Crystal; Symmetry; Case; Method; Density of electronic states g(E) within roughly 0.4 eV on either side of the Fermi level [states/eV per atom]; Strain energy [meV/atom]; Mean in-plane stress σ∥ (positive = tensile) [GPa]
Sn3Ge2Si; P3m1, No. 156; under biaxial strain of -1.5% in the (0001) plane; DFT-r2SCAN; 0.136; 4.808; -1.786